Computed values

Task: estimate the LAK ΔSCF on r2SCAN geometries result for a Ga atom (neighbours O at 1.80, 1.81, 1.87 and 1.94 Å; nearest metal Zn at 2.84 Å) in amorphous InGaZnO4 of low density (5.24 g/cm³) (defect-free, quenched sample 1) (remark: not checked against measurements; a learned potential made the glass).
Answer: ΔBE(Ga 2p) relative to the Ga mean in the defect-free film 0.22 eV